At the the study of a defect in DD-RSH-CAM (with r²SCAN's lattice and size correction) level, the hydrogen interstitial (H(i)) in YZrO3 in C2 shows a defect's donor level by DD-RSH-CAM, below the conduction-band bottom of 0.50 eV, a defect's acceptor level by DD-RSH-CAM, above the valence-band top of 1.02 eV, a defect's deepest level by DD-RSH-CAM, from the nearer band edge of 0.50 eV and a formation energy of interstitial H⁺ at the valence-band top, from H2 gas, by DD-RSH-CAM of -1.22 eV.
According to RPBE, ZrTaSb (0 0 1) in I4/mmm has an adsorption energy of H by RPBE of 0.306 eV.
At the G0W0 from r²SCAN (with r²SCAN's spin-orbit coupling added) level, TlAsO3 in R-3 shows a calculated least direct gap by G0W0 with spin-orbit coupling of 4.32 eV and a calculated excess of the least direct gap over the band gap by G0W0 with spin-orbit coupling of 0.00 eV.
At the band alignment in G0W0 (on r²SCAN's bands) level, a (1 0 0)-oriented surface of triclinic Rb-feldspar (RbAlSi3O8) shows an ionisation energy by G0W0 at the most stable face of 10.13 eV and an electron affinity by G0W0 at the most stable face of 1.46 eV.